## clean Si(001)-(2×1) surface with rebonded SB step edges, reaction SiH4(g) → SiH3* + H* (dissociative adsorption) at two neighbouring rebonded atoms at a step's foot (bare Si and bare Si), 4.73 nm² simulation cell
r²SCAN+rVV10 results
remark: a structure isn't fully relaxed; the steps were kept buckled, though a level form with spins is lower in some methods
ZPE contribution to the overall reaction energy, from the separated reactants to the product: 0.07 eV